DFT results

compound & space group & functional & result \\
\hline
IrBa4O6 & R-3c, no. 167 & HSE06 & calculated minimum direct band gap 1.56 eV \\
SrB6O10 & P21, no. 4 & HSE06 & calculated minimum direct band gap 9.48 eV \\
Ga2SiTe & I-42d, no. 122 & HSE06 & calculated minimum direct band gap 1.55 eV; calculated energy gap including spin-orbit interaction 1.26 eV \\
In4SeS3 & P3m1 & HSE06 & calculated minimum direct band gap 1.54 eV; calculated energy gap including spin-orbit interaction 1.53 eV \\
CaMgTe2 & R-3m & HSE06 & calculated minimum direct band gap 3.24 eV \\
RbYHf2O6 & P-31m & HSE06 & calculated minimum direct band gap 6.33 eV \\
LaSr4AsSe4 & I4/mmm, no. 139 & HSE06 & calculated minimum direct band gap 0.76 eV; calculated energy gap including spin-orbit interaction 0.62 eV \\
V6O7 & R-3 & r2SCAN & calculated minimum direct band gap 0.21 eV \\
MgBi4S7 & Cm, no. 8 & r2SCAN+rVV10 & calculated minimum direct band gap 1.48 eV \\
InGa2AlAs4 & I-42m & HSE06+D3 & calculated minimum direct band gap 1.58 eV; calculated energy gap including spin-orbit interaction 1.46 eV; calculated density 5.18 g/cm3; signed distance to the hull of all other phases (positive above) 12 meV per atom \\
YAlB2O6 & R-3, no. 148 & HSE06 & calculated minimum direct band gap 7.51 eV; calculated energy gap including spin-orbit interaction 7.41 eV; calculated density 3.99 g/cm3; signed distance to the hull of all other phases (positive above) 20 meV per atom \\
Ge6B7As6N7 & P-6, no. 174 & HSE06 & calculated minimum direct band gap 2.04 eV; calculated energy gap including spin-orbit interaction 1.66 eV \\
GaHg2AgTe4 & I-42m, no. 121 & HSE06+D3 & calculated minimum direct band gap 0.73 eV; calculated energy gap including spin-orbit interaction 0.45 eV; calculated density 7.22 g/cm3; signed distance to the hull of all other phases (positive above) 4 meV per atom \\
MgMnMo2O8 & C2/m & r2SCAN+U & calculated minimum direct band gap 3.16 eV \\
CdPbTeO6 & P-31c, no. 163 & HSE06 & calculated minimum direct band gap 2.29 eV \\
Nb2MoO14S2 & P-1, no. 2 & HSE06 & calculated minimum direct band gap 3.35 eV; calculated energy gap including spin-orbit interaction 3.33 eV \\
NbCoSr3O7 & Aea2, no. 41 & HSE06 & calculated minimum direct band gap 2.55 eV; calculated density 5.42 g/cm3; signed distance to the hull of all other phases (positive above) 23 meV per atom \\
Ta7LaO19 & P-6c2, no. 188 & r2SCAN & calculated minimum direct band gap 3.68 eV \\
V7Li2S8 & P-3m1, no. 164 & HSE06 & calculated minimum direct band gap 2.81 eV \\
MnCu10SrSb4S13 & Fmm2, no. 42 & HSE06 & calculated minimum direct band gap 1.90 eV; calculated density 4.67 g/cm3; signed distance to the hull of all other phases (positive above) 32 meV per atom \\
ThBaSiO5 & P21/c, no. 14 & HSE06 & calculated minimum direct band gap 5.91 eV \\
CuNa2Rb3Sb2 & R-3m, no. 166 & HSE06 & calculated minimum direct band gap 1.94 eV; calculated energy gap including spin-orbit interaction 1.28 eV \\
PdMgTeO6 & P312, no. 149 & HSE06 & calculated minimum direct band gap 3.65 eV; calculated density 5.85 g/cm3; signed distance to the hull of all other phases (positive above) 20 meV per atom \\
ULa2O6 & Immm, no. 71 & HSE06 & calculated minimum direct band gap 3.36 eV \\